{"compound": "Rb2Se2O7", "space_group": "P1", "system": "(010) surface", "method": "r²SCAN", "surface energy [J/m2]": 0.14}
{"compound": "CuBS2", "space_group": "#21", "system": "(101)-oriented surface", "method": "r²SCAN", "surface energy [J/m2]": 0.28}
{"compound": "Ba(BF4)2", "space_group": "Fddd", "system": "(010) surface", "method": "r²SCAN", "surface energy [J/m2]": 0.32}
{"compound": "Be19B2C9", "space_group": "#160", "system": "(0001)-oriented surface", "method": "r²SCAN", "surface energy [J/m2]": 0.74}
{"compound": "LiFe4N4", "space_group": "#87", "system": "(310)-oriented surface", "method": "r²SCAN", "surface energy [J/m2]": 1.37}
{"compound": "NaMgScTe3", "space_group": "#160", "system": "(0001)-oriented surface", "method": "r²SCAN", "surface energy [J/m2]": 0.40}
{"compound": "K2Sr3Si8", "space_group": "#215", "system": "(110)-oriented surface", "method": "r²SCAN", "remark": "may be polar", "surface energy [J/m2]": 0.45}
{"compound": "NdMn2Si2", "space_group": "#139", "system": "(001)-oriented surface", "method": "r²SCAN", "surface energy [J/m2]": 1.60}
{"compound": "Nb10V14GaSn7H2", "space_group": "#65", "system": "(110)-oriented surface", "method": "GGA-PBEsol", "surface energy [J/m2]": 2.01}
{"compound": "Cs3SI", "space_group": "Pnma", "system": "(100) surface", "method": "r²SCAN", "surface energy [J/m2]": 0.14}
{"compound": "CsAuGeS4", "space_group": "#136", "system": "(001)-oriented surface", "method": "r²SCAN", "remark": "may be polar", "surface energy [J/m2]": 0.34}
{"compound": "V3Mn6C", "space_group": "#139", "system": "(001)-oriented surface", "method": "r²SCAN", "surface energy [J/m2]": 1.89}
{"compound": "Fe9Ge", "space_group": "#5", "system": "(510)-oriented surface", "method": "r²SCAN", "surface energy [J/m2]": 2.11}
{"compound": "Cu2FeAlTe4", "space_group": "#115", "system": "(001)-oriented surface", "method": "r2SCAN+rVV10", "remark": "may be polar", "surface energy [J/m2]": 0.91}
{"compound": "CaBe4SiP2", "space_group": "R-3m", "system": "(10-14) surface", "method": "r²SCAN", "surface energy [J/m2]": 0.56}
{"compound": "chalcopyrite zinc tin arsenide", "system": "(103)-oriented surface", "method": "r2SCAN+rVV10", "surface energy [J/m2]": 0.89}
{"compound": "Cr3TeSe2", "space_group": "#166", "system": "(01-15)-oriented surface", "method": "r2SCAN+rVV10", "surface energy [J/m2]": 0.68}
{"compound": "Mg2BeB2C3", "space_group": "#38", "system": "(111)-oriented surface", "method": "r2SCAN+rVV10", "surface energy [J/m2]": 1.43}
{"compound": "Ba2Ni3", "space_group": "#164", "system": "(0001)-oriented surface", "method": "r²SCAN", "surface energy [J/m2]": 0.26}
{"compound": "Mn4RhAl", "space_group": "#38", "system": "(113)-oriented surface", "method": "r²SCAN", "surface energy [J/m2]": 1.63}
{"compound": "NbSbS3", "space_group": "#62", "system": "(102)-oriented surface", "method": "r2SCAN+rVV10", "surface energy [J/m2]": 0.44}
{"compound": "vanadium monoxide (VO)", "space_group": "#12", "system": "(101)-oriented surface", "method": "r²SCAN", "surface energy [J/m2]": 1.38}
{"compound": "Sc5Co2Pd4Sn2Sb3", "space_group": "#119", "system": "(001)-oriented surface", "method": "r²SCAN", "surface energy [J/m2]": 1.20}
{"compound": "FeMoF6", "space_group": "Pmn21", "system": "(010) surface", "method": "r2SCAN+U", "surface energy [J/m2]": 0.59}